First-principles data

Formula; Symmetry; Case; Theory; Volume [Å³ per atom]
Rh5InFe6O18; #162; -; r²SCAN+U; 10.9
Bi2TlK2F10; #127; -; r2SCAN; 16.6
CoGa2VTe6; R-3m; -; r²SCAN+rVV10; 27.1
RhFe2Ta; #225; -; r2SCAN; 13.9
MnHf6Te2; #189; -; r2SCAN; 20.7
NaSb5O12; R3m; no spin; r2SCAN; 15.3
Fe4Ge3; #115; -; r2SCAN; 14.5
RhFeLa2Te6; #11; -; r²SCAN+rVV10; 27.2